Simulation summary

Ba2GaSb2 (space group Ibam) by r2SCAN+rVV10 => elastic constant (C44) 8.7 GPa, elastic constant (C55) 11.1 GPa, elastic constant (C66) 11.3 GPa
K2PtH4 (space group P4_2/mnm) by r²SCAN => hole mass (in the ab plane) 18 m_e
Zr2AgGa2 (space group C2/m) by r²SCAN => volume 19 Å³/atom
RuRhPd (space group P4/nmm) by r²SCAN => mean Bader charge (Ru) 0.11 e, mean Bader charge (Rh) -0.05 e, mean Bader charge (Pd) -0.06 e
Li2La3In4 (space group C2/m) by r²SCAN => field gradient Vzz (Li) 0.23 ×10²¹ V/m², field gradient's asymmetry (Li) 0.00, quadrupole coupling size (Li) 0.218 MHz, highest NQR line (Li) 0.109 MHz
V5W2Al (space group I4/mmm) by r²SCAN => mean Bader basin volume (V) 11.6 Å³, mean Bader basin volume (W) 20.6 Å³, mean Bader basin volume (Al) 13.1 Å³
Ag2CdF4 (space group Cmmm) by r²SCAN => field gradient Vzz (Ag) 2.13 ×10²¹ V/m², field gradient's asymmetry (Ag) 0.67, field gradient Vzz (Cd) 5.44 ×10²¹ V/m², field gradient's asymmetry (Cd) 0.40
Li3VO4·6H2O (space group R3) by r2SCAN shifted to the HSE06 gap => refractive index at long wavelengths 1.60, electronic permittivity 2.56, refractive index at 589 nm 1.62, birefringence at long wavelengths 0.006, birefringence at 589 nm 0.007, Abbe number 36
TlAgNpS3 (space group Cmcm) by r²SCAN => energy of formation -1.2 eV/atom
Pt4ZnAl3 (space group I4/mmm) by r²SCAN => unscreened plasma energy of free electrons 6.92 eV, least unscreened plasma energy over polarisations 5.65 eV, lowest plasmon 19.15 eV, plasmonic quality −ε1/ε2 at 633 nm 0.18, sunlight absorbed by an opaque piece 37 %, daylight through a 10 nm film 38 %
Pd5AuAl (space group P4/mmm) by r²SCAN => interband ε2 (3 eV) 10, interband ε2 (5 eV) 5.3
Na3H2Cl (space group P-3m1) by r²SCAN => mean electron mass 0.59 m_e
La3CoInS7 (space group P6_3) by r²SCAN => other spins edge below the valence band top 0.05 eV, other spins edge above the conduction band bottom 2.00 eV
MgFeF4 (space group P-1) by r2SCAN+U => elastic constant (C11) 146 GPa, elastic constant (C12) 42.3 GPa, elastic constant (C13) 74.0 GPa, elastic constant (C22) 88.8 GPa, elastic constant (C23) 45.9 GPa, elastic constant (C33) 165 GPa
BePuF5 (space group C2/c) by r2SCAN shifted to the HSE06 gap => refractive index at long wavelengths 1.42, electronic permittivity 2.02, refractive index at 589 nm 1.43, birefringence at long wavelengths 0.053, birefringence at 589 nm 0.062, Abbe number 55
NiRhZn4 (space group C2/m) by r²SCAN => reflectance (450 nm) 44 %, reflectance (550 nm) 55 %, reflectance (633 nm) 59 %, reflectance (650 nm) 60 %